Task: estimate the r2SCAN+rVV10 result for a Si atom (in ClSi; bonded to Cl, and to 3 Ru of the surface) of reacted SiCl2 (split into ClSi (on Ru) and Cl (on Ru)) on adsorbate-free Ru (0001) facet (at a coverage of 0.99/nm²) (remark: other products may be lower).
Answer: interatomic distance between bonded Si and Cl atoms 2.04 Å, d_min(Si_ads–Ru_surf) 2.34 Å, largest Si(adsorbate)–Ru(surface) bond distance 2.36 Å and height above the topmost non-hydrogen atom of the adsorbate-free surface 1.7 Å